LAK on r2SCAN geometries predicts that an O atom (bonded to 2 Ga and 1 Zn; 3.15 Å from the defect) at an O vacancy holding one H (charge +1; as H on metal; the missing O was bonded to 1 In, 2 Ga and 1 Zn; nearest metals Ga at 1.7 Å, In at 2.5 Å, Ga at 2.6 Å, Zn at 2.7 Å and Ga at 3.4 Å) in underdense amorphous InGaZnO4 of density 5.53 g/cm³ (remark: such values missed their lab check; a learned potential made the glass) has an electric quadrupole coupling constant C_Q of the O-17 nucleus of 4.78 MHz.